Calculated properties

| Compound | Symmetry | System | Theory | Remark | Result |
|---|---|---|---|---|---|
| BaPbCu4O4 | #119 | - | revPBE | doubtful: it includes the strain energy of another functional's geometry | E_form -0.84 eV atom⁻¹ |
| YNbO4 | P2/c | - | GGA-PBE | - | E_form -3.21 eV atom⁻¹ |
| Cd5ZnSSe5 | Pm | +2.4% uniaxial strain along [010] | RPBE | - | strain energy Es 2.101 meV/atom; longitudinal stress in uniaxial tension (+) or compression (−) 0.958 GPa |
| AgMnF5 | #71 | - | r²SCAN | - | magnetic moment per atom 0.43 Bohr magnetons per atom |